First-principles data

When Ca2Mg3Cu2 in C2/m is calculated with GGA-PBEsol, the volume per atom is 22.1 Å^3/atom.
When YCuSe₂ in C2/m is calculated with HSE06, the volume per atom is 23.5 Å^3/atom.
We ran HSE06 on Mg2Cd2S3Se in Cmm2 and found that its relative energy vs. Amm2 ordering is -0.815 meV per atom.
When Y₃AlTe₆ in R-3 is calculated with GW (G0W0@HSE06), the theoretical E_g is 1.39 eV.
When CaPb₃ in Pm-3m (biaxially strained by -1% in the (001) plane) is calculated with GGA-PBEsol, the lowest zone-centre optic mode frequency (negative when imaginary) is 41.07 1/cm.
When PbBi₂ZrO₆ in R3 (using the CaBi₂ZrO₆ cell parameters) is calculated with HLE16, the theoretical minimum direct band gap is 3.681 eV.
We ran PET-OMat-S (machine-learned potential) on CoPdNi₅ in Imm2 and found that its volume per atom is 11.5 Å^3/atom.
When C₁₄H₁₆Cu₂N₈S₄ in P-1 is calculated with rVV10, the maximum atom-resolved spin moment is 0.448 μ_B.
When Co₃Pt₂Ni in P3m1 is calculated with HSE06, the ΔE_f is -0.24 eV atom⁻¹.
When LaFCl₂ in P6₃/mmc is calculated with rev-vdW-DF2, the volume per atom is 24.0 Å^3/atom.
When TiZrNbN₂ in R3m is calculated with BEEF-vdW (remark: doubtful: it includes the strain energy of another functional's geometry), the ΔE_f is -1.25 eV atom⁻¹.
We ran HSE06 on ZnAl₂SnN₄ in P1 and found that its crystal density is 5.154 g/cc, its mean nearest-neighbour distance is 1.915 Å, its length of lattice vector a is 6.129 Å, its cell length b is 6.152 Å and its unit-cell parameter c is 6.462 Å.
When Ni₃Ge in Fm-3m is calculated with r²SCAN, the volume per atom is 11.1 Å^3/atom.
When CsK2I3 in P-3m1 is calculated with AM05, the C13 is 6.92 GPa, the C33 is 13.67 GPa, the C44 is 6.96 GPa, the isotropic Poisson ratio (VRH) is 0.273, the isotropic aggregate V_P is 2.178 km/s and the transverse acoustic velocity v_T in polycrystalline form is 1.217 km/s.
When OsInO₄ in P2₁/c is calculated with r²SCAN, the volume per atom is 12.0 Å^3/atom.
We ran HSE06 on Li₂NbVTe₄ in P-6m2 and found that its theoretical E_g is 0.53 eV.
We ran r²SCAN on SnGe2 in P6222 and found that its volume per atom is 21.7 Å^3/atom.
When Cd₃PbS₂Te₂ in R3m is calculated with HISS+SOC, the theoretical E_g is 0.99 eV.
We ran PET-OMat-S (machine-learned potential) on NiAu₂CuIn₂ in P3m1 (remark: without LO-TO splitting) and found that its ω_max(Γ) is 162 1/cm.
When Nb₃V in Cmcm (uniaxial [001] strain of -1%) is calculated with GGA-PBEsol, the volume per atom is 16.3 Å^3/atom.
When Nb₂WMoSe₈ in Pmm2 (uniaxial [100] strain of +2.25%) is calculated with rev-vdW-DF2, the density of electronic states g(E) within roughly 0.4 eV on either side of the Fermi level is 0.432 states/eV per atom, the E(ε) − E(0) is 4.098 meV per atom and the axial stress under uniaxial loading (tensile positive) is 2.913 GPa.
We ran HSE06 on TiCuGa₂ in Cmcm and found that its ΔE_f is -0.28 eV atom⁻¹.
We ran r²SCAN on Pb₃Zn₂STe₄ in R3m (at p = 1.5 GPa) and found that its volume per atom is 28.9 Å^3/atom.
We ran r²SCAN on Y₆WO₁₂ in R-3 (at p = 8 GPa) and found that its absorption edge at α = 10 μm⁻¹ is 4.064 eV, its reflectance R at λ = 589 nm is 13.63 %, its n(589 nm) is 2.171, its optical constant k at λ = 589 nm is 0.000, its n(193 nm) is 2.398 and its optical constant k at λ = 193 nm is 0.322.
When PtPdLiGa in P4mm is calculated with r2SCAN+SOC, the volume per atom is 13.6 Å^3/atom.
When Cd₅Hg₂Te₇ in R3m (+3% biaxial strain parallel to (0001), zero out-of-plane strain) is calculated with r²SCAN, the E(ε) − E(0) is 16.52 meV per atom and the average of the two in-plane principal stresses (tension taken as positive) is 2.457 GPa.
When NiBi₂O₆ in P4₂/mnm (ferromagnetically ordered) is calculated with GGA-PBEsol, the magnetic moment per atom is 0.11 μB per atom.
We ran rVV10+SOC on Sc₂MnRu₃ in P-3m1 and found that its magnetic moment per atom is 0.38 μB per atom.
We ran PET-MAD-S 1.6 (machine-learned potential) on Mo₂TiSiC₄ in P3m1 and found that its ΔE_f is 0.09 eV atom⁻¹.
When Y₄PdAu₂Zn in R-3m ([11-20] axis strained by +2%, remaining dimensions unchanged) is calculated with HISS, the density of electronic states g(E) within roughly 0.2 eV on either side of the Fermi level is 0.426 states/eV per atom.
When Y₄IrTe₃ in Cmmm is calculated with SevenNet-l3i5 (machine-learned potential), the volume per atom is 29.2 Å^3/atom.
When TaW₃Cu₂ in Cmmm (uniaxial [010] strain of +1.5%) is calculated with HSE06, the volume per atom is 15.1 Å^3/atom.